First-principles data

## Mo(110) surface with a 1/2 ML (2×1) oxygen overlayer in threefold sites, Cl atom (bonded to W, and to 3 Mo of the surface) of intact adsorbed WCl5, surface concentration Γ = 0.89 nm⁻²
RPBE ΔSCF on r2SCAN+rVV10 geometries results
remark: not checked against measurements; partly dissociated, with a bond stretched by over 18%; at best metastable, as a reacted form is lower; may include a change of magnetic state
Cl 2p3/2 binding energy shift relative to Cl bonded to H in gas-phase HCl (work function of the adsorbate-free surface added): -3.33 eV

## hydroxylated monoclinic HfO₂ (1̄11) facet with 2.3 terminal OH and 2.3 μ-OH groups per nm², Cl atom (in Cl3Ge; bonded to Ge, and to Hf of the surface; one of 2 alike) of reacted GeCl4 (split into Cl3Ge (on Hf and O) and Cl (on Hf)), surface concentration Γ = 0.76 nm⁻²
HSE06 ΔSCF on r2SCAN+rVV10 geometries results
remark: not checked against measurements; other products may be lower
Cl 2p3/2 core-electron binding energy shift (ΔCEBE) relative to Cl bound to Ge in an isolated GeCl₄ molecule: -2.78 eV

## amorphous Al₂O₃ with a surface OH density of 7.2 nm⁻², Cl atom (bonded to Nb; one of 5 alike) of intact adsorbed NbCl5, surface concentration Γ = 0.90 nm⁻²
r2SCAN ΔSCF on r2SCAN+rVV10 geometries results
remark: not checked against measurements; one small patch, and a learned potential made the glass; the surface is metastable, as it has a lower form
core-level Cl 2p3/2 binding-energy shift relative to Cl bonded to Nb in gaseous NbCl₅, a mean over 5 such atoms: -1.78 eV
Cl 2p3/2 initial-state CLS relative to the Cl bonded to Nb in the free NbCl₅ molecule, mean of 5 such atoms: -0.99 eV
final-state relaxation contribution to the Cl 2p3/2 core-level binding-energy shift vs. gaseous NbCl₅ (Cl bonded to Nb, mean over 5 such atoms): -0.79 eV

## β-Si₃N₄(0001) (6.0 NH₂/nm², 6.0 NH/nm²), Cl atom (in Cl5H5HfN3Si2; bonded to Si; Cl-Si 2.04 Å; one of 4 alike) of the adsorbed product of the step Hf-N-H* + Si2Cl6 → Hf-N-Si(SiCl3)Cl2* + HCl (earlier: HfCl4 binds at N-H and loses Cl as HCl, then NH3 replaces the grafted group's Cl with NH2, releasing HCl (three times); SiCl3 = trichlorosilyl), surface concentration Γ = 0.67 nm⁻²
PBEsol ΔSCF on r2SCAN+rVV10 geometries results
remark: not checked against measurements; the product may have lower forms
Cl 2p3/2 core-electron binding energy shift (ΔCEBE) relative to Cl bound to Si in an isolated Si₂Cl₆ molecule: -3.10 eV

## bare TiN(100), Cl atom (bonded to In, and to Ti of the surface; one of 3 alike) of intact adsorbed InCl3, coverage 0.86 per nm²
PBEsol ΔSCF on r2SCAN+rVV10 geometries results
remark: not checked against measurements; partly dissociated, with a bond stretched by over 18%
Cl 2p3/2 binding energy shift relative to Cl bonded to In in gas-phase InCl₃ (work function of the adsorbate-free surface added): -4.62 eV

## hydroxylated monoclinic ZrO2(001), with 7.5 bridging OH per nm², Cl atom (in AlCl2; bonded to Al, and to Zr of the surface; accepting an H bond from O) of the adsorbed product of the step O-H* + AlCl3 → O-AlCl2* + HCl, coverage 0.93 per nm²
HSE06 ΔSCF on r2SCAN+rVV10 geometries results
remark: not checked against measurements; the product may have lower forms
Cl 2p3/2 core-electron binding energy shift (ΔCEBE) relative to Cl bound to Al in an isolated AlCl₃ molecule: -2.84 eV

## clean anatase TiO₂(101) surface, Cl atom (bonded to Si) of intact adsorbed SiHCl3, surface concentration Γ = 0.86 nm⁻²
r2SCAN ΔSCF on r2SCAN+rVV10 geometries results
remark: not checked against measurements; at best metastable, as a reacted form is lower
Cl 2p3/2 core-electron binding energy shift (ΔCEBE) relative to Cl bound to Si in an isolated SiHCl₃ molecule: -0.45 eV
ΔBE_initial(Cl 2p3/2) vs. Cl bonded to Si in SiHCl₃(g): 0.53 eV
final-state contribution to the Cl 2p3/2 core-level shift relative to Cl bonded to Si in gas-phase SiHCl₃: -0.98 eV

## pristine Cu(100), Cl atom (bonded to 4 Cu of the surface) of reacted SiCl4 (split into Cl3Si (on Cu) and Cl (on Cu)), surface concentration Γ = 0.99 nm⁻²
RPBE ΔSCF on r2SCAN+rVV10 geometries results
remark: not checked against measurements; other products may be lower
Cl 2p3/2 binding energy shift relative to Cl bonded to Si in gas-phase SiCl₄ (work function of the adsorbate-free surface added): -3.51 eV

## bare (101̄0) facet of hexagonal wurtzite ZnO, Cl atom (bonded to 2 Zn of the surface) of reacted HCl (split into Cl (on Zn) and H (on O)), surface concentration Γ = 0.75 nm⁻²
r2SCAN ΔSCF on r2SCAN+rVV10 geometries results
remark: not checked against measurements; other products may be lower
Cl 2p3/2 core-electron binding energy shift (ΔCEBE) relative to Cl bound to H in an isolated HCl molecule: -3.63 eV
ΔBE_initial(Cl 2p3/2) vs. Cl bonded to H in HCl(g): -0.88 eV
final-state contribution to the Cl 2p3/2 core-level shift relative to Cl bonded to H in gas-phase HCl: -2.75 eV

## clean (010) surface of β-Ga₂O₃, Cl atom (bonded to Ga of the surface; accepting an H bond from O) of reacted HCl (split into Cl (on Ga) and H (on O)), surface concentration Γ = 0.73 nm⁻²
PBEsol ΔSCF on r2SCAN+rVV10 geometries results
remark: not checked against measurements; the surface is metastable, as it has a lower form; other products may be lower
Cl 2p3/2 core-electron binding energy shift (ΔCEBE) relative to Cl bound to H in an isolated HCl molecule: -2.74 eV

## Ir(111) surface with a 1/4 ML (2×2) oxygen overlayer in fcc hollow sites, Cl atom (bonded to Ta; Cl-Ta 2.34 Å) of intact adsorbed TaCl5, surface concentration Γ = 0.98 nm⁻²
PBEsol ΔSCF on r2SCAN+rVV10 geometries results
remark: not checked against measurements; at best metastable, as a reacted form is lower; a bond of the surface opens
ΔE_B(Cl 2p3/2) + Φ(adsorbate-free surface), relative to the average over 5 Cl bonded to Ta in gaseous TaCl₅: -2.64 eV

## amorphous SiO₂ with a surface OH density of 4.1 nm⁻², Cl atom (in Cl3Ta; bonded to Ta; accepting an H bond from O; Cl-Ta 2.33 Å; one of 2 alike) of the adsorbed product of the step O-H* + O-TaCl4* → (O)2TaCl3* + HCl (earlier: TaCl5 binds at O-H and loses Cl as HCl), surface concentration Γ = 0.69 nm⁻²
r2SCAN ΔSCF on r2SCAN+rVV10 geometries results
remark: not checked against measurements; one small patch, and a learned potential made the glass; the surface is metastable, as it has a lower form; the product may have lower forms
core-level Cl 2p3/2 binding-energy shift relative to Cl bonded to Ta in gaseous TaCl₅, a mean over 5 such atoms: -0.47 eV
Cl 2p3/2 initial-state CLS relative to the Cl bonded to Ta in the free TaCl₅ molecule, mean of 5 such atoms: -0.02 eV
final-state relaxation contribution to the Cl 2p3/2 core-level binding-energy shift vs. gaseous TaCl₅ (Cl bonded to Ta, mean over 5 such atoms): -0.45 eV